Compound; Space group; System; Method; Remark; Result
La2WO6; I-42m; biaxial ε_∥ = -2%, (001) plane; PBEsol; -; "E(ε) − E(0) 5.267 meV per atom; mean in-plane normal stress in the tension-positive convention -2.442 GPa"
orthorhombic tridymite (SiO2); C2221; uniaxial strain ε = -4.5% along [010]; rigid-ion Morse (force field); doubtful: it relaxed to a cell whose proportions differ from the given one's by over 8%; "E(ε) − E(0) 7.426 meV per atom; uniaxial stress (+ tensile, − compressive) -3.204 GPa"
δ2-MoN; -; biaxial ε_∥ = -1.5%, (11-20) plane; CHGNet 0.3.0 (machine-learned potential); -; "E(ε) − E(0) 5.733 meV per atom; mean in-plane normal stress in the tension-positive convention -5.643 GPa"
CuPt-ordered InAlP2; -; uniaxial strain ε = +1.5% along [11-20]; rev-vdW-DF2; -; "E(ε) − E(0) 1.600 meV per atom; uniaxial stress (+ tensile, − compressive) 1.452 GPa"
InSc2AlO6; R3; +1.5% biaxial strain in the (0001) plane, other dimensions held; PBEsol; doubtful: it includes the strain energy of another functional's geometry; E(ε) − E(0) -4.193 meV per atom
PtSn4-type IrSn4; -; biaxial ε_∥ = -1.5%, (001) plane; MACE-MPA-0 (machine-learned potential); -; "E(ε) − E(0) 4.152 meV per atom; mean in-plane normal stress in the tension-positive convention -1.935 GPa"
Ga2TeS; Ima2; biaxial ε_∥ = -0.75%, (001) plane; PET-OMat-S (machine-learned potential); -; "E(ε) − E(0) 0.418 meV per atom; mean in-plane normal stress in the tension-positive convention -0.346 GPa"
Sn3S5Se; P3m1; biaxial ε_∥ = -0.75%, (0001) plane; PET-OMat-S+D3(BJ) (machine-learned potential); -; "E(ε) − E(0) 1.117 meV per atom; mean in-plane normal stress in the tension-positive convention -1.044 GPa"
HfZr2NbO8; Pmm2; biaxial ε_∥ = +1%, (001) plane; PBEsol; -; "E(ε) − E(0) 3.719 meV per atom; mean in-plane normal stress in the tension-positive convention 5.773 GPa"
MoReSe4; -; two-dimensional (2D) nanosheet, under an in-plane biaxial strain of -0.75%; PET-OMat-S (machine-learned potential); -; "E(ε) − E(0) 0.963 meV per atom; average in-plane stress σ_2D (+ tensile, − compressive) -0.661 N/m"
Sn2Si4CGe5; P1; under +3% shear between [001] and [010]; PBE; doubtful: it relaxed to a cell whose proportions differ from the given one's by over 8%; "E(ε) − E(0) 2.949 meV per atom; shear stress 1.450 GPa"
TiO2; P3121; ε = +1.5% along [0001], all other strain components zero; PBE; -; "E(ε) − E(0) 1.298 meV per atom; uniaxial stress (+ tensile, − compressive) 1.545 GPa"
Cs4SeS4; P-43m; biaxially strained by +4.5% in the (111) plane, cell otherwise fixed; PBEsol; -; "E(ε) − E(0) 11.02 meV per atom; mean in-plane normal stress in the tension-positive convention 0.919 GPa"
In6AlGaS8; Amm2; -2.4% biaxial strain in the (010) plane; PBE; -; "E(ε) − E(0) 5.234 meV per atom; mean in-plane normal stress in the tension-positive convention -1.272 GPa"
Ge9Si; R3m; biaxially strained by -1.5% in the (0001) plane, cell otherwise fixed; r²SCAN; -; "E(ε) − E(0) 6.618 meV per atom; mean in-plane normal stress in the tension-positive convention -3.233 GPa"
Pb2GeSe3; P-3m1; under +2.4% shear between [0001] and [1-100]; PET-OMAD-S (machine-learned potential); -; "E(ε) − E(0) 2.065 meV per atom; shear stress 1.044 GPa"
sinoite (Si2N2O); -; biaxial ε_∥ = -1%, (010) plane; r²SCAN; -; "E(ε) − E(0) 2.640 meV per atom; mean in-plane normal stress in the tension-positive convention -3.560 GPa"
Sc5AlN6; C2/m; -1.5% biaxial strain in the (001) plane; PET-OMat-S (machine-learned potential); -; "E(ε) − E(0) 6.777 meV per atom; mean in-plane normal stress in the tension-positive convention -6.733 GPa"
CoPt2NiGe4; Pm; uniaxial strain ε = +0.8% along [100]; PET-OMat-S (machine-learned potential); -; "E(ε) − E(0) 0.286 meV per atom; uniaxial stress (+ tensile, − compressive) 0.726 GPa"
CoNi2Cu; R3m; uniaxial strain ε = -2.4% along [11-20]; PET-OMat-S (machine-learned potential); -; "E(ε) − E(0) 5.306 meV per atom; uniaxial stress (+ tensile, − compressive) -6.638 GPa"
cinnabar-type HgSe; -; biaxial ε_∥ = +1%, (0001) plane; PBE+D3(BJ); -; "E(ε) − E(0) 0.579 meV per atom; mean in-plane normal stress in the tension-positive convention 0.371 GPa"
α-quartz GeO2; P3221; +1% biaxial strain in the (10-10) plane; PBE; -; "E(ε) − E(0) 0.565 meV per atom; mean in-plane normal stress in the tension-positive convention 0.855 GPa"
CrO3; Ama2; biaxial ε_∥ = -3.6%, (001) plane; PET-OMat-S+D3(BJ) (machine-learned potential); -; "E(ε) − E(0) 7.585 meV per atom; mean in-plane normal stress in the tension-positive convention -2.386 GPa"
cubic BaZrO3; -; biaxial ε_∥ = -0.75%, (001) plane; CHGNet 0.3.0+D3(BJ) (machine-learned potential); -; "E(ε) − E(0) 1.739 meV per atom; mean in-plane normal stress in the tension-positive convention -2.529 GPa"